Simulation summary

crystal	symmetry	system	functional	result
SnGe3Si8	P3m1	neutral Si vacancy (site 6 of 8), 36-atom cell	DFT-PBE	theoretical gap between filled and empty levels 0.000 eV
SnSi4Ge4C	Cm, #8	-	DFT-PBE	density of states within about 0.4 eV of the Fermi level 0.096 states/eV per atom; energy of mixing from SnSi4Ge5 and SnSi4C5 in the Cm structure 161.6 meV/atom
NaAgO(110) slab	I4/mmm, #139	film 19.9 angstroms in thickness	MACE-MPA-0+D3(BJ) (machine-learned potential)	surface energy 0.56 J/m²
FeGa2S4	P-3m1	-	DFT-r2SCAN	largest spin moment on one atom 3.420 μB